Computed values

When Co2 Nb1 Pt1 [P4/mmm] is calculated with r²SCAN, the volume scaling exponent of the magnetic moment is 2.62 and the bulk modulus (K) is 243 GPa.
We ran r²SCAN on Mg1 Sc1 Zn1 Zr1 [P4mm] and found that its volume scaling exponent of the magnetic moment is 3.69 and its bulk modulus (K) is 70.7 GPa.
We ran r2SCAN+U+rVV10 on Br6 Na1 O2 W2 [Imm2] and found that its volume scaling exponent of the magnetic moment is 0.13 and its bulk modulus (K) is 21.6 GPa.
When Ca5 Sb6 Sr5 [Amm2] is calculated with r2SCAN+rVV10, the volume scaling exponent of the magnetic moment is -0.08 and the bulk modulus (K) is 35.9 GPa.
When Ga1 Mn3 Ti4 [P4/mmm] is calculated with r²SCAN, the volume scaling exponent of the magnetic moment is 3.90 and the bulk modulus (K) is 135 GPa.
When O3 Sr1 V1 [I4/mcm] is calculated with r2SCAN+U, the volume scaling exponent of the magnetic moment is 0.89 and the bulk modulus (K) is 176 GPa.
We ran r²SCAN on Fe3 Mo5 N8 [C2/m] and found that its volume scaling exponent of the magnetic moment is 0.30 and its bulk modulus (K) is 277 GPa.
We ran r²SCAN on Cu4 Ni1 Pt3 [Immm] and found that its volume scaling exponent of the magnetic moment is 1.93 and its bulk modulus (K) is 199 GPa.
We ran r²SCAN on Gd1 Ge1 Zn1 [P6_3/mmc] and found that its volume scaling exponent of the magnetic moment is 0.02 and its bulk modulus (K) is 80.4 GPa.
We ran r²SCAN on Fe1 Ga3 La1 [Pm-3m] and found that its volume scaling exponent of the magnetic moment is 2.29 and its bulk modulus (K) is 78.5 GPa.
We ran r²SCAN on Sc10Sn3Bi3 [P-62m] and found that its volume scaling exponent of the magnetic moment is 3.01 and its bulk modulus (K) is 72.0 GPa.
When Co1 Ga3 Ir4 [I4/mmm] is calculated with r²SCAN, the volume scaling exponent of the magnetic moment is 0.47 and the bulk modulus (K) is 249 GPa.
We ran r²SCAN on Pd1 Rh1 Ti2 [P4/mmm] and found that its volume scaling exponent of the magnetic moment is 1.60 and its bulk modulus (K) is 183 GPa.
We ran r²SCAN on B2 TaRu [Pm-3m] and found that its volume scaling exponent of the magnetic moment is 3.09 and its bulk modulus (K) is 258 GPa.
When HfMn6Si6 [P6/mmm] is calculated with r²SCAN, the volume scaling exponent of the magnetic moment is 1.12 and the bulk modulus (K) is 176 GPa.
When Ca1 Ir2 V2 [I4/mmm] is calculated with r²SCAN, the volume scaling exponent of the magnetic moment is 4.02 and the bulk modulus (K) is 147 GPa.